## B4 ZnO, O vacancy, defect charge +2, conc. 1E20 cm-3, w/o free-carrier scattering, directional avg.
HSE06 (partly with r2SCAN force constants) + T-matrix and Boltzmann transport results
remark: the same calculation in r2SCAN missed its lab check on dopants that give free carriers; the defect's scattering is probably a little low; a lower structure may have been missed; this charge state may not be the stable one
κ_L at 200 K: 44.9 W/m·K
κ_L at 400 K: 23.9 W/m·K
κ_L at 600 K: 16.1 W/m·K

## a-InGaZnO4, Ga atom (with a share of the trapped electrons; neighbours O at 1.87, 1.88 and 1.98 Å; nearest metal Ga at 2.53 Å; 1.46 Å from the defect) at an O vacancy (charge 0; the missing O was bonded to 2 Ga and 1 Zn; nearest metals Ga at 1.4 Å, Ga at 1.5 Å, Zn at 2.8 Å, In at 2.9 Å and In at 3.4 Å)
r²SCAN results
remark: such values missed their lab check; a learned potential made the glass; includes a lasting rearrangement of the glass
⁷¹Ga C_Q: 15.3 MHz
η_Q: 0.75

## Ru(cyclo[CH2CHCHCHCHCH])(CO)3 adsorbed on Ru(0001) precovered with 10.1 O per nm², in-plane cell area 1.59 nm²
optB88-vdW//rev-vdW-DF2 results
remark: the same calculation in rev-vdW-DF2 missed its lab check on clean surfaces; an adsorbed state may be short-lived
change in adsorption energy relative to the clean surface (positive = weaker binding): 2.12 eV

## gas-phase silylation Si(CH3)3(N(CH3)2) + SiH4 → CH3Si(CH3)2SiH3 + HN(CH3)2
transition-state theory with Eckart tunneling on PBE0-D3(BJ)//ωB97X-D3(BJ) results
remark: not checked against measurements
log₁₀[k_∞(100 °C)/(cm³ molec⁻¹ s⁻¹)]: -38.0
log₁₀[k_∞(200 °C)/(cm³ molec⁻¹ s⁻¹)]: -32.8
log₁₀[k_∞(300 °C)/(cm³ molec⁻¹ s⁻¹)]: -29.4
log₁₀[k_∞(400 °C)/(cm³ molec⁻¹ s⁻¹)]: -27.0